First-principles data

[HSE06 hybrid DFT] Nb2PtPd9 (P4/mmm), In substituting for Pd (site 3 of 4), 1 in 18: D(E) averaged from about 0.4 eV below to about 0.4 eV above EF = 0.534 states/eV per atom
[BLYP] TiCuAl6 (P4/mmm, #123): D(E) averaged from about 0.4 eV below to about 0.4 eV above EF = 0.506 states/eV per atom
[DFT (PBEsol)] Zr3Ti2TaN6 (C2/m, #12): D(E) averaged from about 0.4 eV below to about 0.4 eV above EF = 0.391 states/eV per atom, G_VRH = 172.2 GPa, Hill Young's modulus EH = 430.9 GPa, isotropic Poisson ratio (VRH) = 0.251, speed of sound (longitudinal, polycrystalline) = 7.958 km s⁻¹, polycrystalline shear wave velocity = 4.588 km s⁻¹
[HSEsol] Pd9In2Sb (P4/mmm, #123): D(E) averaged from about 0.4 eV below to about 0.4 eV above EF = 0.366 states/eV per atom
[r2SCAN meta-GGA] MgPdNiO4 (Imma, #74): D(E) averaged from about 0.4 eV below to about 0.4 eV above EF = 0.205 states/eV per atom, spin polarisation in the vicinity of the Fermi level = 28.48 %, maximum local spin moment = 1.654 μ_B
[HSE06 hybrid DFT] LaY3As4 (Cmmm, #65): D(E) averaged from about 0.4 eV below to about 0.4 eV above EF = 0.059 states/eV per atom
[HSE12s] PdAu4Al (Amm2, #38), Pt_Pd, 1/6 substitution: D(E) averaged from about 0.4 eV below to about 0.4 eV above EF = 0.278 states/eV per atom
[SOGGA] FePt2Ga (I4/mmm, #139), Pt_Ga^0, supercell size: 32 atoms: D(E) averaged from about 0.4 eV below to about 0.4 eV above EF = 0.795 states/eV per atom, spin polarisation in the vicinity of the Fermi level = -64.75 %, total magnetic moment per cell = 27.2 μ_B, maximum local spin moment = 3.020 μ_B
[r2SCAN+rVV10] alpha-Ti (P63/mmc), Zn substituting for Ti, 1 in 36: D(E) averaged from about 0.4 eV below to about 0.4 eV above EF = 1.091 states/eV per atom
[DFT (PBEsol)] RuIr (Cm, #8), Au_Ru (site 5 of 5), 1/15 substitution: D(E) averaged from about 0.4 eV below to about 0.4 eV above EF = 0.955 states/eV per atom
[HSE06 hybrid DFT] BaAg2In2 (Cmme, #67), Zr_Ba, 1/6 substitution: D(E) averaged from about 0.4 eV below to about 0.4 eV above EF = 0.520 states/eV per atom
[DFT-LDA] Sc3Cu7Zn2 (R-3m, #166): D(E) averaged from about 0.4 eV below to about 0.4 eV above EF = 0.698 states/eV per atom
[r2SCAN+D3(BJ)-ATM] A15 Nb3Pt (Pm-3n, #223), Al_Nb, 1/24 substitution: D(E) averaged from about 0.4 eV below to about 0.4 eV above EF = 0.924 states/eV per atom
[r2SCAN meta-GGA] Sr3ZrFe2O9 (P-3m1), neutral Sr vacancy (site 1 of 2), 45-atom cell: D(E) averaged from about 0.4 eV below to about 0.4 eV above EF = 0.155 states/eV per atom, total magnetic moment per cell = 22 μ_B, maximum local spin moment = 3.118 μ_B
[MS1] ScHf3Pt12 (P4/mmm), neutral Pt vacancy (site 2 of 5), 32-atom cell: D(E) averaged from about 0.4 eV below to about 0.4 eV above EF = 0.324 states/eV per atom
[r2SCAN-L] δ-Pd2Al3: D(E) averaged from about 0.4 eV below to about 0.4 eV above EF = 0.239 states/eV per atom
[r2SCAN+D3(BJ)-ATM] L12 PdCu3 (Pm-3m, #221), Zr_Pd, 1/8 substitution: D(E) averaged from about 0.4 eV below to about 0.4 eV above EF = 0.371 states/eV per atom
[DFT (PBEsol)] Ti2CoNiGe2 (Pmc2_1, #26): D(E) averaged from about 0.4 eV below to about 0.4 eV above EF = 0.737 states/eV per atom
[HISS] Mg2Si (Pnma), Sn substituting for Si, 1 in 16: D(E) averaged from about 0.4 eV below to about 0.4 eV above EF = 0.120 states/eV per atom
[rVV10] W2TiMoTe8 (P1), neutral Te-on-W antisite, 24-atom cell: D(E) averaged from about 0.4 eV below to about 0.4 eV above EF = 0.654 states/eV per atom
[DFT-LDA] Ni8InSn2 (Immm, #71), In_Sn^0, supercell size: 33 atoms: D(E) averaged from about 0.4 eV below to about 0.4 eV above EF = 0.978 states/eV per atom
[r2SCAN+D3(BJ)] ScTiP (P4/nmm, #129): D(E) averaged from about 0.4 eV below to about 0.4 eV above EF = 0.740 states/eV per atom
[r2SCAN+SOC] MoNi5 (P-62m, #189), W_Mo, 1/6 substitution: D(E) averaged from about 0.4 eV below to about 0.4 eV above EF = 1.077 states/eV per atom
[HSE06 hybrid DFT] Hf2TiMoN2 (Amm2, #38), P_N (next to 4 Hf, 1 Mo and 1 Ti), 1/8 substitution: D(E) averaged from about 0.4 eV below to about 0.4 eV above EF = 0.392 states/eV per atom
[r2SCAN meta-GGA] ScTi3AsP (Amm2, #38): D(E) averaged from about 0.4 eV below to about 0.4 eV above EF = 0.752 states/eV per atom, ScTi3As2–ScTi3P2 mixing energy (I4mm endmembers as reference) = 8.257 meV per atom
[r2SCAN+rVV10] Ru4Rh5 (I4/mmm), Fe substituting for Rh (next to 8 Rh and 4 Ru), 1 in 15: D(E) averaged from about 0.4 eV below to about 0.4 eV above EF = 0.981 states/eV per atom, spin polarisation in the vicinity of the Fermi level = -2.22 %, total magnetic moment per cell = 1.942 μ_B, maximum local spin moment = 3.172 μ_B
[DFT (PBEsol)] Rh2Cu5 (P-1), neutral Cu vacancy (next to 9 Cu and 3 Rh), 28-atom cell: D(E) averaged from about 0.4 eV below to about 0.4 eV above EF = 1.030 states/eV per atom
[r2SCAN meta-GGA] TiTa2Fe3 (P4/mmm, #123) (remark: doubtful): D(E) averaged from about 0.4 eV below to about 0.4 eV above EF = 0.663 states/eV per atom, spin polarisation in the vicinity of the Fermi level = 39.24 %, maximum local spin moment = 1.508 μ_B
[HISS] TaRh3 (R-3m, #166): D(E) averaged from about 0.4 eV below to about 0.4 eV above EF = 0.326 states/eV per atom
[vdW-DF-C09] Nb4GaC3 (P6_3/mmc, #194), Hf_Nb (3-fold site), with 4.17% hafnium: D(E) averaged from about 0.4 eV below to about 0.4 eV above EF = 0.276 states/eV per atom
[HSE06 hybrid DFT] LaCr2SiGeC (P4mm): D(E) averaged from about 0.4 eV below to about 0.4 eV above EF = 0.348 states/eV per atom, spin polarisation in the vicinity of the Fermi level = 5.50 %, maximum local spin moment = 1.935 μ_B
[MS0] BaTaRuAs2 (I-4m2, #119), Si_As, 1/10 substitution: D(E) averaged from about 0.4 eV below to about 0.4 eV above EF = 0.450 states/eV per atom